Calculated properties

Formula, Symmetry, Case, Method, Remark, Result
Ho1 O4 Sb1, "P1̄, No. 2", -, r²SCAN, 4f moments left out, magnetic moment 0.00 μB per atom
NpSc5Ru6, Cmmm, (010) surface, r²SCAN, "on (010), O next to Sc, H to Ru and Sc", barrier to splitting adsorbed H2O in r2SCAN 0.18 eV; transition-state energy for splitting H2O in r2SCAN -0.732 eV